{"compound": "S₆Te₂Zr", "space_group": "No. 12", "system": "ε_biax = -3% in the (001) plane, all other strains zero", "method": "r2SCAN+D3(BJ)", "mean NN distance [Å]": 2.591, "shortest bond length from Zr to its first coordination sphere [Å]": 2.564, "maximum distance from Zr to its first-shell neighbors [Å]": 2.569}
{"compound": "HfO₈Si₂Ti", "space_group": "No. 119", "method": "HSE", "remark": "doubtful: it includes the strain energy of another functional's geometry", "formation energy referenced to the I41/amd phases of HfSiO₄ and TiSiO₄ [meV per atom]": 17.06}